1. NaLi2AlH6 (space group Pc): r2SCAN meta-GGA magnetization M 0.00 μB/atom
2. AgMnSbBr6 (space group P312): r2SCAN+U+rVV10 largest local moment 4.55 μ_B, net magnetization 0.00 T, E(lowest non-FM order) − E(FM) -1 meV per magnetic atom
3. MnFeF6 (space group P-1): r2SCAN+U heat of formation -2.68 eV per atom
4. V3O2N2H (space group P-6m2): DFT (PBE) ρ_calc 5.39 g/cm^3, decomposition energy (negative if stable) -19 meV atom⁻¹, crystal binding energy relative to isolated atoms 5.91 eV per atom, DOS at the Fermi level 0.10 per eV per atom
5. lithium lutetium scandium oxide Li2LuScO4 (space group I-4m2): DD-r2SCANH with spin-orbit coupling calculated VBM–CBM gap 7.11 eV
6. Ta3C3SeCl (space group R-3m): r2SCAN+rVV10 ρ_calc 9.46 g/cm^3, decomposition energy (negative if stable) 384 meV atom⁻¹, crystal binding energy relative to isolated atoms 6.99 eV per atom, DOS at the Fermi level 0.07 per eV per atom
7. LiTlGe2O6 (space group P-31c): HSE06 hybrid DFT calculated VBM–CBM gap 2.42 eV
8. Ba3(BO3)2 (space group C2/c): r2SCAN meta-GGA magnetization M 0.00 μB/atom